Computed values

clean Ge(100)-p(2×2) surface with asymmetric dimers, C atom (in C6H18N3Sn; bonded to 3 H and N; one of 6 alike) of the adsorbed product of the step Sn(NMe2)4 → Sn(NMe2)3* + NMe2*, adsorption density 0.78 nm⁻² by r²SCAN on r²SCAN+rVV10 geometries (remark: the product may have lower forms) => ground-state QTAIM charge of C 0.32 e, atoms-in-molecules (AIM) charge on C with the core vacancy present and its charge counted -0.80 e, increase in the adsorbate's Bader electron population with the core hole (an overestimate of the charge transfer) 0.26, range (max − min) of C 1s shifts over like atoms in the initial-state approximation 0.19 eV
C (Fd-3m), vanadium (V, which isn't a vacancy) on C's site, charge 0, spin 1/2, about D2d symmetry, nucleus: V with 12 C at 1.81 to 2.58 Å, part of the defect and with the most spin by HSE06 (remark: not checked against measurements) => eQV_zz/h (⁵¹V) -6.25 MHz, η_Q 0.00
4H-SiC (0001) bearing a single OH on each uppermost Si atom, ordered monolayer of the aminosilane C16H37NSi (O-H* + R-SiMe2(NMe2) → O-SiMe2R* + HNMe2, R = dodecyl), areal density 2.44 nm⁻², 1-molecule supercell by BEEF-vdW on rev-vdW-DF2 geometries (remark: not checked against measurements; on the hexagonally stacked one of this polytype's two terraces) => average reaction energy per adsorbate (uncoated surface and gas as reference, negative = favourable) -0.53 eV
In-Ga-Zn oxide (amorphous, 1:3:6 metal atomic ratio), Ga atom (bonded to 4 O; 2.93 Å from the defect) at interstitial H (charge -1; as H on metal; nearest metals Ga at 1.6 Å, Ga at 2.0 Å, Ga at 2.9 Å, In at 3.0 Å and Zn at 3.3 Å) by r2SCAN (remark: such values missed their lab check; a learned potential made the glass; usually not the lowest form at this charge) => gallium-71 quadrupolar coupling C_Q -6.7 MHz, asymmetry parameter η of the electric field gradient tensor 0.79
InGaZnO₄ (R3m) containing 3.1×10²¹ cm⁻³ of Ti_Zn defects (25% of Zn sites), crystal with separate Ga and Zn layers, neutral dopants in a periodic supercell, undoped r2SCAN lattice parameters, C_s site symmetry, without SOC by r2SCAN (remark: not checked against measurements; another form is close in energy, and other methods may prefer it) => Fermi level position above the CBM (pristine host, same electron density, compensating jellium) 1.997 eV
a-InGaZnO₄ (6.9 OH/nm²), surface O atom (bonded to H and In, and to Ga of the adsorbate; donating an H bond to O; 0.3 Å above the adsorbate-free surface's top heavy atom) beside the adsorbed product of the step O-GaEt2* + H2O → O-GaEt(OH)* + C2H6 (earlier: GaEt3 binds at O-H and loses Et as C2H6), adsorption density 0.86 nm⁻² by PBEsol ΔSCF on r²SCAN+rVV10 geometries (remark: its lab check passed, but had no case like this; one small patch, and a learned potential made the glass; the surface is metastable, as it has a lower form; the product may have lower forms) => O 1s binding energy (referenced to the vacuum level of the adsorbate-free surface, calibrated to one measured line) 536.14 eV, ΔE_B(O 1s) relative to the substrate line 1.49 eV
zinc-blende AlAs (F-43m), Be on Al's site, charge -1, atom: Al with 4 As at 2.45 to 2.48 Å, 4.0 Å from the defect by r2SCAN => Al Bader charge q (ground state) 1.98 e, Δq_Bader(Al) relative to the pristine bulk -0.01 e
6-layer stack of BN in Ab Ca Ab Bc Ca Ab stacking, stacking notation starts at the bottom, capitals mark anions by LDA (remark: not checked against measurements) => fixed lattice constant (a = a_monolayer) 2.489 Å, dipole potential step (upper vacuum relative to lower vacuum) 443.1 mV, 2D sheet polarization normal to the plane (positive toward the top) 3.923 pC/m
cubic rocksalt (B1) GaN with beryllium and titanium substituting 12.5% and 12.5% of the cations, respectively, cell and ions relaxed to zero stress, single Ga₃₆Be₆Ti₆N₄₈ SQS cell by r2SCAN (remark: the same calculation in r2SCAN+rVV10 missed its lab check) => energy above the wurtzite phase 716.4 meV per formula unit
F/D0_23-ZrAl₃(110) (Al-terminated), with F as atoms, surface cell area 1.47 nm² by optB88-vdW//rev-vdW-DF2 (remark: not checked against measurements; the surface itself rearranges; may be far too high, as forms that rebuild the surface were set aside) => mean formation energy per adsorbate at 14.3 per nm², against F₂(g) -4.59 eV, mean formation energy per adsorbate at 16.3 per nm², against F₂(g) -4.56 eV
HfZrO₄ (Pc, no. 7), pair made of a C dopant on an O site and a F dopant on an O site, polar orthorhombic phase, Hf and Zr in alternate (001) planes, charge 0, spin 1/2, on the O site with 1 Hf and 2 Zr at a mean 2.11 Å and the O site with 2 Hf and 2 Zr at a mean 2.19 Å, about C1 symmetry, nucleus: Zr with 6 O at 2.04 to 2.32 Å and 1 C at 2.22 Å, 2.22 Å from the atom with the most spin by DD-PBE0 on HSE06 geometries (remark: this charge is never the stable one; the isotropic part lacks core polarization) => axial hyperfine parameter b of ⁹¹Zr (defined by A∥ = a + 2b) -7.80 MHz
monoclinic HfO₂ (P2₁/c, no. 14), pair made of a Nb dopant on a Hf site and a Zr dopant on a Hf site, charge -1, spin 1, about C1 symmetry, nucleus: Zr with 7 O at 1.99 to 2.28 Å, part of the defect, 3.92 Å from the atom with the most spin by r²SCAN on HSE06 geometries => ∫(ρ↑ − ρ↓) dV over the atom's Voronoi cell 0.028 electrons